DFT results

r²SCAN run on CsLa2CuTeS3 in Cmcm finished: ρ_calc = 4.81 g cm⁻³, formation energy with respect to competing phases = 4 meV/atom, cohesive energy (E_coh) = 4.79 eV/atom
r²SCAN run on CsSbCO3F2 in P2_1, No. 4 finished: ρ_calc = 3.87 g cm⁻³, formation energy with respect to competing phases = -6 meV/atom, cohesive energy (E_coh) = 4.65 eV/atom
r²SCAN+rVV10 run on Ba3B2S6 in R-3c, No. 167 finished: ρ_calc = 3.61 g cm⁻³, formation energy with respect to competing phases = 26 meV/atom, cohesive energy (E_coh) = 5.09 eV/atom
r²SCAN+rVV10 run on VCs3O3Se in R3c, No. 161 finished: ρ_calc = 4.26 g cm⁻³, formation energy with respect to competing phases = 26 meV/atom, cohesive energy (E_coh) = 4.49 eV/atom